First-principles data

NiAs-type CrTe (space group P6$_3$/mmc, hexagonal), biaxial ε$_∥$ = -1%, (0001) plane / DFT-PBE (remark: not the ground state) / computed band gap 0.00 eV [experiment: unstrained CrTe (B8_1 (NiAs type), P63/mmc): band gap 0 eV (metallic, no gap)]
h-BN / rSCAN / computed band gap 4.10 eV [experiment: band gap 5.9 eV (hexagonal)]
indium silver oxide (InAg$_7$O$_4$) (space group C2/m, monoclinic), P = 10 GPa / DFT-PBEsol / computed band gap 0.00 eV
Ba2HfRuO6 (space group No. 123), -1.6% biaxial strain in the (001) plane / HSE03 (remark: not the ground state) / computed band gap 0.00 eV
Li2NF (space group P-6m2) / r2SCAN+D3(BJ) / computed band gap 0.00 eV
ZrSnPtSe6 (space group R3), +1.6% biaxial strain in the (0001) plane / HSE06@PBE / computed band gap 0.88 eV
pyrochlore Cd$_2$Ta$_2$O$_7$, +3% strain along [110], no Poisson relaxation / DFT-PBEsol / computed band gap 1.86 eV [experiment: unstrained Cd2Ta2O7 (Fd-3m): band gap 3.35 eV]
PbSi5C5Sn (space group P3m1) / DFT-PBEsol / computed band gap 0.00 eV